First-principles data

crystal; space group; theory; compression modulus [GPa]
CaSiS3; C2/c; r2SCAN+rVV10; 49
Sc2Zr2N3; C2/m; r²SCAN; 178